First-principles data

Compound  Case  Method  Remark  Result
clean (110) face of InSb  reaction H2S(g) → SH* + H* (dissociative adsorption; SH goes to the In atom and H to the Sb atom) at two bonded surface atoms (bare In and bare Sb), 1.80 nm² cell  r²SCAN+rVV10  not checked against measurements  pre-reaction adsorption energy, negative when bound -0.70 eV; reaction energy from separated reactants to product -0.29 eV; E(product, best site found) − E(separated reactants) -0.58 eV
(10-10) surface of fluorinated wurtzite-type ZnO, 11.9 F atoms/nm²  ligand transfer F* + PCl3 → Cl* + PFCl2, which hands Cl to a top Zn atom (originally bonded to 4 F and 1 O), 1.34 nm² cell  ωB97M-V//r²SCAN+rVV10  not checked against measurements; the surface is metastable, as it has a lower form  binding energy of the reactant on the surface before reaction (negative if bound) -0.57 eV; reaction energy before product desorption, relative to the separated reactants -0.66 eV; reaction energy from the separated reactants to the separated products, in the surface's lowest form found -0.92 eV
LiF(100) slab  ligand transfer F* + TiBr4 → Br* + TiFBr3, which hands Br to a top Li atom (originally bonded to 5 F), 1.18 nm² cell  HSE06-D3(BJ)//r²SCAN+rVV10  not checked against measurements  binding energy of the reactant on the surface before reaction (negative if bound) -0.92 eV; E_rxn, isolated reactants to isolated products -0.02 eV
clean Cu(110) slab  etch step CH3F(g) → CH3 (on 2 Cu) + F (on 2 Cu) (CH3F breaking its C-F bond), 1.08 nm² cell  rev-vdW-DF2//r²SCAN+rVV10  not checked against measurements  binding energy of the reactant on the surface before reaction (negative if bound) -0.20 eV; reaction energy relative to the separated reactants -0.87 eV; energy of the lowest-lying product found for the same dissociation relative to the separated reactants (connectivity may differ from that written) -1.10 eV